First-principles data

Calculations on gaseous FeCp2⁺ (cation of: bis(cyclopentadienyl)iron) with ωB97M-V//ωB97X-D3(BJ) yield a ground-state multiplicity of 2. With LAK on r2SCAN geometries, we obtain for an O atom (bonded to 4 Zn; to 3 Zn without the defect; 2.80 Å from the defect) at interstitial H (charge -1; as H on metal; nearest metals Zn at 1.6 Å, Zn at 1.7 Å, Zn at 3.2 Å, Zn at 3.2 Å and Zn at 3.2 Å) in non-crystalline Ga-Zn oxide of metal composition Ga:Zn = 1:5 (remark: such values missed their lab check; a learned potential made the glass; usually not the lowest form at this charge) a nuclear quadrupole coupling constant C_Q of ¹⁷O of 3.68 MHz. Calculations on an In atom (bonded to 5 O; 3.40 Å from the defect) at an O vacancy (charge 0; the missing O was bonded to 1 In, 1 Ga and 1 Zn; nearest metals Ga at 1.7 Å, Zn at 1.8 Å, In at 2.4 Å, Zn at 3.2 Å and In at 3.4 Å) in InGaZnO4 in the amorphous state with LAK on r2SCAN geometries (remark: such values missed their lab check, which had only other elements; a learned potential made the glass) yield a C_Q (e²qQ/h) of ¹¹⁵In of 255 MHz. Calculations on a surface O atom (bonded to 2 Si; 4.9 Å below the surface's top heavy atom; one of 17 alike) of amorphous SiO2 with 2.1 OSiMe3 and 2.1 OH per nm² with r2SCAN on r2SCAN+rVV10 geometries (remark: one small patch, and a learned potential made the glass; the surface is metastable, as it has a lower form) yield an initial-state Bader charge of O (no core hole) of -1.61 e, a Bader charge of O with the core hole (hole charge included) of -0.90 e and a highest minus lowest initial-state O 1s core-level shift (CLS) among like atoms of 0.95 eV. With DFT (LDA), we obtain for Al-doped polar orthorhombic Hf0.5Zr0.5O2 (Pca2₁) with Al on 6.25% of cation sites and charge-compensating vacancies on 1.56% of O sites ((001) film with ε_xx = ε_yy = -2% in the film plane, one quasirandom Hf15Zr15Al2O63 supercell, monodomain, index 1 for the long axis, index 3 for the polarization direction relative to fluorite) (remark: not checked against measurements) a C11 of 434 GPa, a C22 of 418 GPa, a C33 of 441 GPa, a C23 of 161 GPa, a C13 of 143 GPa and a C12 of 201 GPa. Calculations on a nitrogen-on-oxygen substitution complexed with a nitrogen-on-oxygen substitution in sapphire (Al2O3) (lowest-energy configuration for each charge state) with DD-r2SCAN (remark: the supercell may bias an open shell's anisotropy; not checked against measurements) yield a dΔE_f/dε for (001) in-plane biaxial strain (positive in tension), q = +2, ε_F = 0 at the VBM of -103 meV/%, a strain derivative of the defect formation energy for uniaxial stress along [100] (tensile strain positive), charge state +2, E_F at the VBM, minimum over defect orientations of -68 meV/% and a strain coefficient of the formation energy (tension positive) for uniaxial loading along [100] with free lateral relaxation, most positive over orientations, charge +2, Fermi level at E_V of -19 meV/%. With one-shot HSE06 on r2SCAN+rVV10 orbitals and geometries, we obtain for a free-standing (111) film of 5 cation layers cut from polar orthorhombic (Pca21) HfO2 (polar axis c, with 1 HCl taken up on each face per 45 Å² cell) (remark: not checked against measurements; sensitive to the arrangement of H; the k-mesh can miss a band edge) an electron affinity from the bulk CBM at the positive polar surface of 1.39 eV and a χ (bulk CBM, P⁻ surface) of 3.75 eV. With PBEsol ΔSCF on r2SCAN geometries, we obtain for a germanium-on-gallium substitution complexed with a phosphorus-on-nitrogen substitution in wurtzite GaN (charge +1, atom: P with 1 Ge at 2.18 Å and 3 Ga at 2.22 to 2.23 Å, part of the defect) (remark: such values missed their lab check, which had only other elements) a P 2p core-level binding energy shift relative to substitutional P on the Ga site in charge state +2 of -4.86 eV. With PBEsol + Boltzmann transport with electron-phonon scattering, we obtain for fcc Ir an electron-phonon resistivity ρ_e-ph at T = 295 K of 4.26 micro-ohm cm and a phonon-limited electron mean free path at 295 K, calculated as ρλ divided by the phonon-limited resistivity of 8.64 nm. With RPBE//r2SCAN+rVV10, we obtain for the reaction SiH2Cl2(g) → SiHCl2* + H* (dissociative adsorption) at the two atoms of one dimer (bare Ge and bare Ge) on clean Ge0.875Sn0.125(001)-(2×1) surface, pseudomorphically strained to Ge (−1.9% strain) (in-plane supercell area 2.56 nm²) (remark: r2SCAN+rVV10 missed its lab check on barriers; one random arrangement of the alloy) an energy barrier measured from the adsorbed state of 0.52 eV, an apparent barrier referenced to separated reactants of 0.77 eV, an energy barrier of the reverse step of 1.55 eV and an E_a,overall (largest energy increase from any state to a later one) of 0.77 eV. With transition-state theory on rev-vdW-DF2//r2SCAN+rVV10, we obtain for the reaction Mo(cht)(CO)3 → Mo(cht)(CO)2* + CO* (Mo(cht)(CO)3 = tricarbonyl(cycloheptatriene)molybdenum) at a full inhibitor layer of acetylacetone (enol) (bound by Hacac → C5H7O2* + ½ H2; 3.3 per nm²) on clean Mo(110) surface (1.54 nm² slab cell, gas phase at 10 Pa) (remark: not checked against measurements; from a constrained structure, not a true saddle; with estimated vibrations) a log10 of the first-order rate constant for reaction of the adsorbed species, in s⁻¹, at 250 °C of -26.3. Calculations on the initial uptake of tricarbonyl(trimethylenemethane)ruthenium after the inhibitor aniline (100 Pa; a full layer wherever it stays) on bare Ru(0001) versus dried amorphous SiO2, with strained, exposed Si and 1.4 free OH per nm² (precursor gas at 10 Pa) with transition-state theory on r2SCAN+rVV10 (no better than guessing on published processes) (remark: this method missed its lab check on sticking probabilities; first steps on ideal surfaces, not a film's selectivity; one patch of a glass that a learned potential made; the slab has a lower form; this approach missed its lab check on selectivity; uptake on Ru(0001) may be too high; uptake on dried SiO2 may be too high) yield a log10 of the uptake rate on Ru(0001) over that on dried SiO2 (150 °C) of 12.1.